rutile SnO2 (space group P42/mnm), Cr on Sn's site, in its lowest form at each charge by DFT-HSE06 (remark: the supercell may bias an open shell's anisotropy; not checked against measurements) -> change in formation energy at a hydrostatic volume change of -1.5% (charge -1, Fermi level at the valence band top) -78 meV, change in formation energy at a hydrostatic volume change of +1.5% (charge -1, Fermi level at the valence band top) 72 meV, change in formation energy at -2% biaxial strain in the (001) plane (charge -1, Fermi level at the valence band top) -96 meV, change in formation energy at +2% biaxial strain in the (001) plane (charge -1, Fermi level at the valence band top) 77 meV, change in formation energy at -1% strain under uniaxial stress along [100] (charge -1, Fermi level at the valence band top) -7 meV, change in formation energy at +1% strain under uniaxial stress along [100] (charge -1, Fermi level at the valence band top) 11 meV
zinc-blende InP (space group F-43m), Mg on In's site next to P on In's site, in its lowest form at each charge by DFT-HSE06 -> change in formation energy at a hydrostatic volume change of -1.5% (charge 0) -96 meV, change in formation energy at a hydrostatic volume change of +1.5% (charge 0) 87 meV, change in formation energy at -2% biaxial strain in the (001) plane in the most favourable orientation (charge 0) -161 meV, change in formation energy at +2% biaxial strain in the (001) plane in the most favourable orientation (charge 0) 69 meV, change in formation energy at -1% strain under uniaxial stress along [110] in the most favourable orientation (charge 0) -63 meV, change in formation energy at +1% strain under uniaxial stress along [110] in the most favourable orientation (charge 0) -9 meV